DFT results

Calculations on ordered Rb2S0.5Se0.5 in R-3m, no. 166 with rVV10 yield a Hill-averaged shear modulus G_H of 6.89 GPa, an E_VRH of 18.22 GPa, a Poisson's ratio (Hill) of 0.323, a longitudinal sound speed in the polycrystalline material of 2.925 km s⁻¹ and a transverse sound velocity v_t of the polycrystalline aggregate of 1.496 km s⁻¹. With DFT-PBEsol, we obtain for AlPd2Zn in P4/mmm, no. 123 (keeping the Pd2AuAl lattice) a mean density of states in a window of roughly ±0.2 eV centred on E_F of 0.405 states/eV per atom, a mean Fermi velocity ⟨v_F⟩ of 6.949 10⁵ m/s, an isotropically averaged Drude plasma energy of 6.841 eV, an in-plane Drude plasma frequency of 5.835 eV, an intraband plasma energy for polarisation parallel to the c axis of 8.504 eV and a mean ρ_0 × λ over crystal directions of 9.820 10⁻¹⁶ Ω m². With DFT-r2SCAN, we obtain for AgMo5RuTi in Pmm2, no. 25 a mean density of states in a window of roughly ±0.2 eV centred on E_F of 0.876 states/eV per atom. With PET-OMat-S (machine-learned potential), we obtain for ordered YHf0.75Zr0.25P in C2/m, no. 12 (remark: without LO-TO splitting) an ω_max(Γ) of 271 1/cm. Calculations on Hf4GaP in I422 with DFT-PBEsol yield a formation energy per atom of -0.80 eV/atom. With DFT-r2SCAN, we obtain for GaSbSr in P3m1, no. 156 a lattice constant a of 4.438 Å, a c-axis lattice parameter of 5.208 Å, a theoretical density of 5.217 g/cc and a mean nearest-neighbour (NN) spacing of 2.924 Å. With DFT-PBEsol, we obtain for ordered Cd0.25Hg0.25Zn0.5Se in Cm, no. 8 (-1% [100] uniaxial strain) an atomic volume of 25.2 Å^3/atom. With r2SCAN-L, we obtain for AsCTiW in P6_3mc, no. 186 a mean density of states in a window of roughly ±0.2 eV centred on E_F of 0.422 states/eV per atom.